Calculated properties

When aqueous-phase Si–N bond breaking by HF in silicon nitride modeled by the Si(NHSiH3)2F-NHSiH3 cluster (explicit solvation by 3 further H2O, 1 mol dm⁻³ etchant, by an associative mechanism) is calculated with ωB97M-V/C-PCM//B3LYP-D4 (remark: this method missed its lab check; in ωB97M-V/SMD it lies below a neighboring minimum, so is no barrier from that side), the Gibbs free energy of the second transition state (H transfer) relative to the separated reactants at 25 °C is 38.3 kJ mol⁻¹.
When acidic Al–Sb hydrolysis (cluster: Al(OH)2(H2O)-SbH2, model for: AlSb, etchant: aq. H3O⁺) (hydrolysis in 1 M etchant with 3 extra explicit solvent waters) is calculated with ωB97M-V/SMD//B3LYP-D4 (remark: this method missed its lab check; in ωB97M-V/SMD it lies below a neighboring minimum, so is no barrier from that side; includes the metal's uptake of water; the metal may hold too few waters), the Gibbs free energy of the second transition state (H transfer) relative to the separated reactants at 25 °C is 7.6 kJ mol⁻¹.
When aqueous-phase scission of the scandium–oxygen bond in Sc(OH)F(H2O)-OSc(OH)2(H2O) (a molecular model for Sc2O3) by H3PO4 (3 additional explicit H₂O, etchant at 1 mol L⁻¹, path starting with binding of the new group at the metal center) is calculated with LC-ωPBE-D3(BJ)/SMD//B3LYP-D4 (remark: this method missed its lab check; in ωB97M-V/SMD it lies below a neighboring minimum, so is no barrier from that side; includes the metal's uptake of water; the metal may hold too few waters; forms with a further bridge, which can be much lower, were left out), the Gibbs free energy of the second transition state (H transfer) relative to the separated reactants at 25 °C is -109.0 kJ mol⁻¹ and the free energy of the third transition state (Sc-O bond breaking) with respect to the isolated reactants at 25 °C is -103.7 kJ mol⁻¹.
We ran ωB97M-V/SMD//B3LYP-D4 on the aqueous cleavage of the Ge-O bond of Ge(OH)3-OGe(OH)3 (a cluster model of GeO2) by HF (3 further explicit waters, etchant at 1 mol/L, associative path) (remark: this method missed its lab check; in ωB97M-V/SMD it lies below a neighboring minimum, so is no barrier from that side) and found that its Gibbs free energy of the second transition state (H transfer) relative to the separated reactants at 25 °C is 12.2 kJ mol⁻¹.
We ran r²SCAN-D4/SMD//B3LYP-D4 on the aqueous cleavage of the Ge-O bond of GeH3-OH by H2O2 (keeping its O-O bond) (3 further explicit waters, etchant at 1 mol/L, associative path) (remark: this method missed its lab check; no saddle was found, so a constrained structure stands in for it) and found that its Gibbs energy at 25 °C of the second transition state, where the germanium–oxygen bond breaks, referenced to infinitely separated reactants is 29.8 kJ mol⁻¹.
We ran LC-ωPBE-D3(BJ)/SMD//B3LYP-D4 on the silicon wet-etch step in which aqueous H3PO4 breaks the Si-O bond of the model cluster SiH2(SiH3)-OH (explicit solvation by 3 further H2O, 1 mol dm⁻³ etchant, by an associative mechanism) (remark: this method missed its lab check; no saddle was found, so a constrained structure stands in for it) and found that its Gibbs energy at 25 °C of the second transition state, where the silicon–oxygen bond breaks, referenced to infinitely separated reactants is 30.6 kJ mol⁻¹.
We ran r²SCAN-D4/SMD//B3LYP-D4 on Si-N bond breaking by HF2⁻(aq) in SiCN modeled as a Si(CH3)(NH2)2-NHSiH3 cluster (explicit solvation by 3 further H2O, 1 mol dm⁻³ etchant, by an associative mechanism) (remark: this method missed its lab check; in ωB97M-V/SMD it lies below a neighboring minimum, so is no barrier from that side) and found that its free energy of the second transition state (2 hydrogen transfers) with respect to the isolated reactants at 25 °C is 32.4 kJ mol⁻¹ and its Gibbs free energy of TS3 (H transfer) relative to the separated reactants at 25 °C is 32.8 kJ mol⁻¹.
We ran ωB97M-V/SMD//B3LYP-D4 on NH3-mediated Si–O bond hydrolysis in SiF3–OSiH3 (SiO2 cluster model) in water (explicit solvation by 3 further H2O, 1 mol dm⁻³ etchant, by an associative mechanism) (remark: this method missed its lab check; in ωB97M-V/SMD it lies below a neighboring minimum, so is no barrier from that side) and found that its free energy of the second transition state (2 hydrogen transfers) with respect to the isolated reactants at 25 °C is 5.4 kJ mol⁻¹ and its Gibbs free energy of the fifth transition state (Si–O bond cleavage) relative to the separated reactants at 25 °C is 1.1 kJ mol⁻¹.
When the aqueous cleavage of the Si-H bond of Si(SiH3)3-H (a cluster model of silicon) by water (helped by HF) (3 further explicit waters, etchant at 1 mol/L, associative path) is calculated with DLPNO-CCSD(T)/CBS//B3LYP-D4 plus ωB97M-V/SMD solvation (remark: this method missed its lab check; in ωB97M-V/SMD it lies below a neighboring minimum, so is no barrier from that side), the ΔG(separated reactants → TS2) for Si–H bond cleavage with transfer of H at 25 °C is 140.8 kJ mol⁻¹.
When the aqueous cleavage of the Si-Si bond of SiH(SiH3)2-SiH3 (a cluster model of silicon) by NH2O⁻ (3 further explicit waters, etchant at 1 mol/L, associative path) is calculated with ωB97M-V/SMD//B3LYP-D4 (remark: this method missed its lab check; no saddle was found, so a constrained structure stands in for it), the G(TS2) − G(separated reactants) for the Si–Si bond-breaking step at 25 °C is 52.5 kJ mol⁻¹.
We ran ωB97M-V/C-PCM//B3LYP-D4 on the In–O bond-breaking reaction of In(OH)2(H2O)-OIn(OH)2(H2O) (In2O3 cluster model) in water with NH2OH as the O-nucleophile (3 additional explicit H₂O, etchant at 1 mol L⁻¹, path starting with binding of the new group at the metal center) (remark: this method missed its lab check; in ωB97M-V/SMD it lies below a neighboring minimum, so is no barrier from that side; includes the metal's uptake of water; the metal may hold too few waters; forms with a further bridge, which can be much lower, were left out) and found that its Gibbs free energy of the second transition state (H transfer) relative to the separated reactants at 25 °C is -59.4 kJ mol⁻¹.
When Si–O bond cleavage in Si(OSiH3)2(OH)-OH (a cluster model of SiO2) by HF together with H3O⁺ in aqueous solution (extra explicit H2O: 3, etchant: 1 mol/L, preassociated, mechanism: associative) is calculated with LC-ωPBE-D3(BJ)/SMD//B3LYP-D4 (remark: this method missed its lab check; in ωB97M-V/SMD it lies below a neighboring minimum, so is no barrier from that side), the Gibbs free energy of the second transition state (H transfer) relative to the separated reactants at 25 °C is 46.4 kJ mol⁻¹, the Gibbs free energy of TS3 (H transfer) relative to the separated reactants at 25 °C is 38.8 kJ mol⁻¹ and the ΔG_TS4 relative to the sum of the isolated reactants (H transfer, T = 25 °C) is 37.0 kJ mol⁻¹.